First-principles data

Calculations on NaNbO₂ (space group P6₃/mmc, hexagonal) with DFT-LDA yield a computed min. direct gap of 1.799 eV.